DFT results

Within vdW-DF2, CoIn2 (Fddd) is found to have a density of states within about 0.4 eV of the Fermi energy of 0.920 states/eV per atom.
Cs2NaLaF6 (I4/m) (keeping the Rb2NaLaF6 lattice) was studied in PBEsol, where its elastic constant C33 equals 63.01 GPa, its elastic constant C44 equals 12.03 GPa, its νH equals 0.339, its speed of sound (longitudinal, polycrystalline) equals 3.719 km/s, its vt (polycrystal) equals 1.835 km/s and its Debye temperature from elastic constants equals 231.8 K.
Mn2Ru5RhGa4 (Cm) (+3% equibiaxial strain in (010)) was studied in HSE06 (remark: not the ground state), where its density of states within about 0.4 eV of the Fermi energy equals 0.361 states/eV per atom, its electron spin polarization in an energy window around EF equals 30.90 % and its maximum local spin moment equals 3.914 μB.
Within MN12-SX, KTlAu2I4 (I222) (-1.2% equibiaxial strain in (010)) is found to have a calculated lowest direct band-gap energy E_dir of 3.369 eV.
Within WC, Ba3ScO (Pm-3m) is found to have a νH of 0.321, a speed of sound (longitudinal, polycrystalline) of 3.324 km/s, a vt (polycrystal) of 1.707 km/s and a Debye temperature from elastic constants of 179.1 K.
Within OFR2, CaInAlSe4 (I-4) (+1% equibiaxial strain in (100)) is found to have an elastic strain energy of 0.613 meV atom⁻¹ and an average of the two in-plane principal stresses (tension taken as positive) of 0.435 GPa.
Within PET-OMat-S (machine-learned potential), LaCrB4 (Cmmm) (remark: without LO-TO splitting) is found to have a highest-frequency Γ mode without LO–TO splitting of 894 1/cm.
PbSiGe2 (Pmm2) (keeping the SnSiGe2 lattice) was studied in PBEsol, where its calculated VBM–CBM gap equals 0.00 eV.